DFT results

compound & symmetry & method & result \\
\hline
tetragonal InAl$_{4}$P$_{5}$ (indium aluminum phosphide) & I$\bar{4}$, No. 82 & SevenNet-l3i5 (machine-learned potential) & bulk modulus K 75 GPa \\
Au3Ga2 & P-3m1 & MS-B86bl & E$_{f}$ -0.21 eV atom⁻¹ \\